freestanding Hf0.5Zr0.5O2 membrane with (001) faces and 6 cation layers, derived from the polar oIII polymorph (Pca2_1), polar axis c, Hf and Zr in alternate planes, 1×2 cell, with 2 × (OH⁻ added on the positive face and H⁺ added on the negative face), doped with 2 La for Hf and 1 O vacancy per 53 Å² cell, dopants in the outermost cation layer at the polarization's positive face by r²SCAN on r²SCAN+rVV10 geometries (remark: not checked against measurements; includes a lasting rearrangement of the host; sensitive to the arrangement of H) => E_vac offset change vs. undoped film (P+ face minus P− face) -0.35 eV